the (111) cubic Si₃N₄ surface (terminated by a half layer of Si, with Si and 4 N beneath, from the bulk band edges) was studied in r2SCAN meta-GGA, where its CBM depth below vacuum equals 2.05 eV. When Si3N4 (amorphous) is measured, the electron affinity is 2.1 eV.